First-principles data

Compound & Space group & System & Method & Remark & Result \\
\hline
CrMo$_4$Ni & P3m1 & - & PBEsol & - & net magnetic moment 0.03 μB per atom \\
CuPbF$_6$ & P3 & - & SevenNet-0 (machine-learned potential) & doubtful: it relaxed to a cell whose proportions differ from the given one's by over 8% & volume 16.1 Å³ per atom \\
FeCuC5N6O & I4mm & -0.8% biaxial strain in the (110) plane & PBEsol & - & volume 18.9 Å³ per atom \\
MgTiH6 & R-3 & - & PBEsol & - & calculated band gap 0.00 eV \\